Simulation summary

Calculations on an As dangling bond (backed by two Ga and one In) with added OH near the interface of Al2O3 on In0.5Ga0.5As(110) (0.6 Å into the In0.5Ga0.5As from interface 1, the upper (110) face of In0.5Ga0.5As against Al2O3) with TASK (remark: one site in one model; shallow levels aren't counted; a lower structure may be missing; the passivant doesn't stay bonded at the defect; the defect moves or rebonds away from this site; its depth differs with its charge) yield a defect charge q stable over the whole In0.5Ga0.5As bandgap of -2 e.